{"compound": "SnMoN2", "space_group": "#61", "method": "r2SCAN+rVV10", "atomic volume [Å³ per atom]": 14}